Computed values

compound; case; theory; remark; result
hydroxylated monoclinic HfO2(-111) slab carrying 2.3 bridging and 2.3 terminal OH groups per square nanometer; "band of the Hf-O stretch of OH bonded to Hf (mixed with the torsion of OH bonded to Hf; one mode per cell) at the reacting site before the step OH* + aniline → NHPh* + H2O, 1.3 nm² cell"; DFT-PBEsol; such values missed their lab check in r2SCAN+rVV10; harmonic vibrational wavenumber ν̃ 508 cm^-1
H-terminated Si(100)-(2×1) (one H per dimer atom); "band of the C-C stretch of CH bonded to two C and Ru (the higher in wavenumber of 2 such; 2 modes per cell) at the reacting site after the step Si-H* + RuCp2 → Si-Ru(C5H5)* + CpH, 1.2 nm² cell"; rev-vdW-DF2; the product may have lower forms; harmonic band position averaged over modes with intensities as weights 1337 cm^-1
alpha-quartz silica; complex formed by a H interstitial defect and a native O interstitial, charge +1, C1 symmetry, local vibrational mode: the 3rd highest of 3, mainly a stretch of O-O, in a phonon gap; DFT-r2SCAN; "its lab check passed, but had no case like this; may lie within the host's longitudinal optical band"; "ω_harm 907 cm^-1; harmonic frequency ω with the defect oxygen atom labeled as ¹⁸O instead of ¹⁶O 885 cm^-1"
gaseous PFCl2; name: dichlorofluorophosphine; ωB97X-D3(BJ); -; "harmonic wave number ν̃ of vibration 1 of 6 in order of increasing energy 202 cm^-1; harmonic wave number ν̃ of vibration 2 of 6 in order of increasing energy 271 cm^-1; harmonic wave number ν̃ of vibration 3 of 6 in order of increasing energy 333 cm^-1; harmonic wave number ν̃ of vibration 4 of 6 in order of increasing energy 533 cm^-1; harmonic wave number ν̃ of vibration 5 of 6 in order of increasing energy 551 cm^-1; harmonic wave number ν̃ of vibration 6 of 6 in order of increasing energy 855 cm^-1"